Computed values

According to r2SCAN+rVV10, Ge4SSe3 (Pm) (+2% uniaxial strain along [100]) has a longest Ge–neighbour distance in the first coordination sphere of 2.573 Å and a mean transverse normal strain of -0.474 %.

According to DFT (PBEsol), NbReGe$_2$Si$_2$ (Cm) (under biaxial strain of -0.5% in the (001) plane) has a longest Ge–neighbour distance in the first coordination sphere of 2.714 Å and a perpendicular strain ε$_⊥$ along the (001) normal of 0.294 %.

At the DFT (PBEsol) level, CoNi$_3$Ge$_4$ (Pm) (under biaxial strain of -2.4% in the (001) plane) shows a longest Ge–neighbour distance in the first coordination sphere of 2.769 Å and a perpendicular strain ε$_⊥$ along the (001) normal of 2.865 %.

At the DFT (PBEsol) level, ordered Ge$_{0.5}$Si$_{0.5}$O$_2$ (C222$_1$) (under biaxial strain of +1% in the (001) plane) shows a longest Ge–neighbour distance in the first coordination sphere of 1.745 Å and a perpendicular strain ε$_⊥$ along the (001) normal of -0.144 %.

According to DFT (PBEsol), wurtzite-derived magnesium germanium nitride has a longest Ge–neighbour distance in the first coordination sphere of 1.875 Å.

At the DFT (PBEsol) level, Pt$_2$Pd$_2$GeSi$_3$ (Pm) (under biaxial strain of -0.8% in the (001) plane) shows a longest Ge–neighbour distance in the first coordination sphere of 2.857 Å and a perpendicular strain ε$_⊥$ along the (001) normal of 0.917 %.

At the DFT (PBE) level, Si6C5Ge (Cm) (+1.2% biaxial strain in the (001) plane) shows a longest Ge–neighbour distance in the first coordination sphere of 2.280 Å and a perpendicular strain ε$_⊥$ along the (001) normal of -0.491 %.

According to DFT (PBEsol), Ti$_3$GeO$_8$ (Pm) (-1% [010] uniaxial strain) has a longest Ge–neighbour distance in the first coordination sphere of 1.899 Å and a mean transverse normal strain of 0.123 %.